DFT results

* α-cristobalite SiO2(101) with 4.9 single silanols per nm², reaction O-B(OEt)2* + H2O → O-B(OH)(OEt)* + EtOH (co-reactant's ligand exchange; following O-H* + B(OEt)3 → O-B(OEt)2* + EtOH; the grafted B is bonded to one O of the surface), 1.63 nm² cell: rev-vdW-DF2//r2SCAN+rVV10 (remark: not checked against measurements) energy change on reactant adsorption (adsorbed minus separated) -0.68 eV, reaction energy from separated reactants to separated products 0.31 eV, ΔE_rxn (separated reactants → separated products, best site found) 0.12 eV, ΔE_rxn from separated reactants to products still adsorbed on the surface -0.54 eV, ΔE for desorption of the volatile product 0.86 eV
* Si(110), with one H on each top Si atom, etch step Cl2(g) → Cl (held as an anion, near the surface but with no covalent bond to it) + Cl (on the site's neighbour Si), with the surface's Si-Si parted, and Si-H formed (the first reaction of Cl2 near the Si-Si chain bond of (*Si)(*SiH)2SiH), 1.25 nm² cell: RPBE//r2SCAN+rVV10 (remark: not checked against measurements) energy change on adsorption of the intact reactant (negative if bound) 0.04 eV